compound  case  functional  remark  energy change on reactive adsorption of the gas-phase molecule (negative if exothermic) [eV]
SiH2(NEt2)2 adsorbed on dried amorphous SiO2, with strained, exposed Si and 1.4 free OH per nm²  coverage 0.69 per nm², reacted: split into SiC4H12N (on O) and C4H10N (on Si), 1 Si-N bond opened  RPBE-D3//r2SCAN+rVV10  the same calculation in r2SCAN+rVV10 missed its lab check; one small patch, and a learned potential made the glass; the surface is metastable, as it has a lower form; other products may be lower  -3.46
CF3 on the 2×1 Si(100) surface, each dimer half OH- and half H-terminated, with the OH ends all on one side of the row  coverage 0.85 per nm², reacted: split into CF2 (on Si) and F (on Si), 1 C-F bond opened  rev-vdW-DF2//r2SCAN+rVV10  not checked against measurements; other products may be lower  -2.21
Cl2 adsorbed on the clean Ru(0001) surface  coverage 0.99 per nm², reacted: split into 2 × Cl (on Ru), 1 Cl-Cl bond opened  r2SCAN+rVV10  this method missed its lab check  -5.68
HfCl4 adsorbed on bare rutile TiO2(110)  coverage 0.87 per nm², reacted: split into HfCl3 (on O and Ti) and Cl (on Ti), 1 Hf-Cl bond opened  rev-vdW-DF2//r2SCAN+rVV10  not checked against measurements; depends on the slab's thickness; other products may be lower  -2.67